{"formula": "MnV(PO4)2F2", "sg": "P-1", "case": "at 600 K", "xc": "r2SCAN+U", "κ_lat (a axis) [W m⁻¹ K⁻¹]": 3.9, "κ_L along b [W m⁻¹ K⁻¹]": 3.6, "κ_ph ∥ c [W m⁻¹ K⁻¹]": 3.6}